Calculated properties

transition-state theory on optB88-vdW//r²SCAN+rVV10 run on methylated amorphous SiO2 with 2.8 × 10¹⁴ Si-CH3/cm² and 1.4 × 10¹⁴ OH/cm² (SiOCH model), reaction O-H* + Si(OH)(OtBu)3 → O-Si(OH)(OtBu)2* + tBuOH (Si(OH)(OtBu)3 = tris(tert-butoxy)(hydroxy)silane), 10 Pa gas pressure, 1.45 nm² cell (remark: r2SCAN+rVV10 missed its lab check on sticking probabilities; one patch of a glass that a learned potential made; the slab may have a lower form) finished: log10 of the site-normalized net reaction rate in s⁻¹ at 150 °C, with competing channels neglected = -1.8, log10 of the site-normalized net reaction rate in s⁻¹ at 250 °C, with competing channels neglected = -2.2, log10 of the site-normalized net reaction rate in s⁻¹ at 350 °C, with competing channels neglected = -2.5, log10 of the site-normalized net reaction rate in s⁻¹ at 450 °C, with competing channels neglected = -2.7
CCSD(T)//PBE0-D3(BJ) run on gas-phase reaction BEt3 + H2S → BEt2(SH) + C2H6 (remark: not checked against measurements) finished: enthalpy change of the reaction at 298 K = -85.1 kJ mol⁻¹
CCSD(T)//ωB97X-D3(BJ) run on gas-phase dissociation SiH2(NCMe) → SiH(NCMe) + H, NCMe: acetonitrile (remark: not checked against measurements) finished: bond dissociation energy (BDE) at 0 K = 3.16 eV
r²SCAN with HSE06 band edges run on cubic GaP, tantalum at an interstitial site (remark: a lower state may be missing; spin-orbit coupling matters here, and is left out; less sure for a partly filled d or f shell) finished: transition level ε(2+/+) measured from the VBM = 0.94 eV, transition level ε(2+/+) measured down from the CBM = 1.32 eV, transition level ε(+/0) measured from the VBM = 1.40 eV, transition level ε(+/0) measured down from the CBM = 0.86 eV, transition level ε(0/-) measured from the VBM = 1.86 eV, transition level ε(0/-) measured down from the CBM = 0.40 eV
ωB97M(2) with measured sublimation enthalpies run on reaction RuH2(PF3)4(g) + 1/4 (CH3)3CNH2(g) → Ru(s) + 4 PF3(g) + CH4(g) + 1/4 NH3(g) (remark: the same calculation in ωB97M-V missed its lab check) finished: reaction enthalpy at 298 K = 1.97 eV
HSE06 ΔSCF run on amorphous HfO2 on amorphous Al2O3, Al atom (bonded to 3 O at 1.78 to 1.83 Å and 1 Hf at 3.04 Å; 1.6 Å from the defect's centre; 0.2 Å into the amorphous HfO2 from the interface) at an O vacancy (charge 0; 1.7 Å into the amorphous HfO2 from the interface) in a stack (remark: atoms' shifts narrowly missed their lab check; one small model of the interface; the frozen core made Al's shifts 12% off in test molecules; the band offset between the layers probably has the wrong sign) finished: Al 2p chemical shift from the average binding energy in the bulk-like region of the amorphous Al2O3 in the absence of the defect = -0.74 eV
r²SCAN+rVV10 run on cluster of 4 Ta atoms on Cu(111), lowest-energy structure lying parallel to the surface finished: d_min(Ta-Ta) in the cluster = 2.51 Å, shortest bond length to surface Cu = 2.51 Å, cluster net charge from Bader analysis = 1.42 e, net spin magnetisation of the cluster by Hirshfeld partitioning = 0.3 Bohr magnetons, cluster–support adhesion energy, E_adh (gas-phase cluster fixed in the adsorbed geometry as reference, positive for binding) = 10.40 eV
PBEsol at r²SCAN's lattice run on beta-Ga2O3, complex of substitutional carbon on the oxygen site and substitutional nitrogen on the oxygen site, charge -1, at a 3-fold site of O, C1 but nearly Cs symmetry, local vibrational mode: the highest of 2 (remark: its lab check passed, but had no case like this; may lie within the host's longitudinal optical band) finished: harmonic frequency = 809 cm⁻¹
RPBE on rescaled rev-vdW-DF2 geometries run on C in place of one Sc atom 2.6 Å below the Al/Sc-terminated Al3Sc(111) surface, C relaxes off the site (remark: the same calculation in rev-vdW-DF2 missed its lab check on pure metals) finished: reaction energy for C substitution on the Sc site, consuming CH4(g) and producing 2 H2(g) and Sc(s) = 4.46 eV, energy change on moving the impurity to this site from an equivalent site 4.9 Å below the surface = -0.37 eV
RPBE//r²SCAN+rVV10 run on bare Mo(110), reaction EtSH → C2H5S* + H* (by C-H scission; EtSH = ethanethiol), 1.12 nm² cell (remark: r2SCAN+rVV10 missed its lab check on barriers) finished: activation energy from the adsorbed state = 0.93 eV, ΔE_TS (vs. separated reactants) = 0.06 eV
rev-vdW-DF2 run on Si(100)-2×1 saturated with one OH and one H per dimer (OH groups aligned on one side of the row), band of the bend of SiH bonded to three Si (4 modes per cell) at the reacting site before the step O-H* + MoO2Cl2 → O-MoO2Cl* + HCl, cell area 1.2 nm² (remark: not checked against measurements) finished: infrared intensity per cell for polarization perpendicular to the surface = 0.7 km/mol
r²SCAN on r²SCAN+rVV10 geometries run on fluorinated wurtzite ZnO(10-10), with 11.9 F per nm², Mo atom (in ClMoO2; bonded to 2 O and Cl, and to O and F of the surface) of reacted MoO2Cl2 (split into ClMoO2 (on F, O and Zn) and Cl (on Zn)), adsorbate coverage of 0.75 per nm² (remark: the surface is metastable, as it has a lower form; other products may be lower) finished: Bader charge on Mo in the ground state = 2.59 e
r²SCAN + T-matrix and Boltzmann transport run on zincblende BP, substitutional chromium on the boron site, charge state +1, 2 unpaired electrons, free-carrier scattering neglected, defect concentration 1 × 10²⁰ cm⁻³ (remark: this method missed its lab check on dopants that give free carriers; leaves out scattering by the defect's spin or reorientation) finished: lattice thermal conductivity at 300 K with a boundary scattering length of 20 nm = 25.4 W m-1 K-1, lattice thermal conductivity at 300 K with a boundary scattering length of 100 nm = 52.7 W m-1 K-1, lattice thermal conductivity at 300 K with a boundary scattering length of 1000 nm = 84.3 W m-1 K-1
HSE06 on r²SCAN+rVV10 geometries run on isolated slab with 6 metal-atom layers built from bulk ferroelectric Pca21 Hf0.5Zr0.5O2 in the (001) orientation, polar axis c, Hf and Zr in alternate planes, with 2 × (F⁻ added on the positive face and O replaced by F on the negative face) per 26 Å² cell, faces named by its polarization as cut (remark: not checked against measurements; the film left that phase as it relaxed, and what it became depends on the search; rough, as the bare film leaves this phase) finished: ΔE_rxn per surface charge pair for bare slab + HF → modified slab + H2O = -2.825 eV
DD-PBE0 on HSE06 geometries run on 4H-SiC [P63mc], interstitial N next to interstitial N, 4H polytype, charge -1, spin 1/2, about C1 symmetry, nucleus: C with 2 N at 1.38 to 1.40 Å and 2 Si at 1.84 to 1.86 Å, 1.38 Å from the atom with the most spin (remark: this charge is never the stable one) finished: ¹³C Fermi contact term a = -14.1 MHz, ¹³C anisotropic hyperfine parameter b (A∥ = a + 2b) = 8.98 MHz, Voronoi atomic spin population ρ = 0.073 electrons
optB86b-vdW on r²SCAN geometries run on Nb [Im-3m, #229], vacancy-mediated migration of cobalt, Nb-site substitutional–vacancy pair, vacancy also on the Nb site finished: magnetic moment of the cobalt atom in the minimum-energy configuration = 0.0 Bohr magnetons
r²SCAN run on amorphous oxide with a metal composition of In:Ga:Zn = 4:2:3, Zn atom (bonded to 4 O at 1.90 to 2.00 Å), defect-free, melt-quenched sample 1 (remark: such values missed their lab check; a learned potential made the glass) finished: ⁶⁷Zn C_Q = 25.8 MHz, electric field gradient asymmetry parameter = 0.60
r²SCAN run on a-InGaZnO4, In atom (bonded to 5 O; to 4 O without the defect; 3.03 Å from the defect) at an O vacancy holding two H (charge +2; as one H on metal and a hydroxyl; the missing O was bonded to 2 In and 1 Ga; nearest metals Ga at 1.8 Å, In at 2.1 Å, In at 3.0 Å, Ga at 3.7 Å and Ga at 3.7 Å) (remark: not checked against measurements; a learned potential made the glass; without the cell's charged background, about 0.2 eV higher per unit of positive charge; with the core hole its sign may differ) finished: ΔE_B(In 1s, initial state) with respect to the pristine-film In average = 0.10 eV, change in the atom's initial-state In 1s binding energy on introducing the defect = 0.25 eV
r²SCAN+rVV10 run on Hf(NEtMe)4 adsorbed on a free monolayer of WSe2, molecularly adsorbed at 0.66 per nm² finished: E_def(surface) = 0.00 eV, adsorbate deformation energy = 0.11 eV, adsorbate-surface interaction energy relative to the deformed fragments = -0.95 eV, dispersion component of the adsorption energy from the nonlocal correlation functional = -0.74 eV
r²SCAN+rVV10 run on an adatom of Au on free-standing monolayer 2H-MoS2 finished: most stable charge state for E_F at midgap = 0.00 e
r²SCAN+rVV10 run on OH-covered Cu2O(100) (5.6 bridging OH per nm²), a model for native Cu oxide, reaction C6H6N* + H2 → aniline + H* at a full inhibitor layer of aniline (bound by aniline + OH* → C6H6N* + H2O; 4.2 per nm²), 1.43 nm² supercell finished: zero-point correction to the TS energy referenced to the separated reactants = 0.08 eV
r²SCAN ΔSCF on HSE06 geometries run on HfO2 on indium-terminated (001) InP, O atom (bonded to 3 Hf at 2.03 to 2.29 Å; 2.2 Å into the amorphous HfO2 from the interface) in a stack (remark: atoms' shifts narrowly missed their lab check; one small model of the interface) finished: O 1s CLS vs. mean BE inside a-HfO2 = -0.16 eV
r²SCAN run on polar orthorhombic (Pca21) ZrO2 with Ge on 6.25% of the cation sites, with the dopants filling adjacent cation planes in turn, normal to the polar phase's c axis, stress-free, Zr30Ge2O64 cell, uniform polarization reversal with oxygen crossing the cation planes, through Pbcm (remark: the same calculation in r2SCAN+rVV10 missed its lab check; real films switch at far lower fields) finished: E_c,int from the path's maximum slope, forward direction = 17.3 MV/cm, ideal coercive field from the steepest point of the switching energy profile, backward = 17.4 MV/cm
transition-state theory on ωB97M-V//r²SCAN+rVV10 run on Ge(100)-(2×1), with one H on each dimer atom, reaction Ge-H* + BuSH → Ge-SBu* + H2 (BuSH = butanethiol), 1.28 nm² cell, gas at 10 Pa (remark: r2SCAN+rVV10 missed its lab check on sticking probabilities) finished: Arrhenius parameter E_a for the rate constant from the adsorbed state at 250 °C = 2.09 eV, log10 of the rate constant from the adsorbed state in s⁻¹ at 250 °C = -7.9, log k_b (base 10, backward reaction, s⁻¹) at 250 °C = -12.1, base-10 logarithm of the reactive sticking coefficient, 250 °C = -20.8